First-principles data

| Compound | Space group | Functional | Remark | Result |
|---|---|---|---|---|
| orthorhombic Sc8C2Bi3Pb | #38 | GGA-PBEsol | doubtful: it relaxed to a cell whose proportions differ from the given one's by over 8% | energy of formation -0.76 eV per atom |
| tetragonal CuAuAl2Se4 | #82 | r²SCAN | - | elastic Debye temperature 205.6 K |